DFT results

Within r2SCAN+U, Ba16LaCu7NbTe7O48 (Cmmm) is found to have a shear modulus G of 62 GPa and a Young's modulus of elasticity of 158 GPa.

The (001) facet of Nb3WB4 (Amm2) was studied in r²SCAN, where its γ_surf equals 3.50 J m⁻².

Y3NTe3 (P21/c) was studied in r2SCAN+rVV10, where its net magnetic moment μ equals 0.00 Bohr magnetons per atom.

Within r²SCAN, the (301) facet of RePt4 (I4/m) is found to have a γ_surf of 2.34 J m⁻².